Computed values

YScSi3Ge3 (C2/m, No. 12) by PET-OMat-S (machine-learned potential) → vt (polycrystal) 3.149 km/s, elastic Debye temperature θD 390.4 K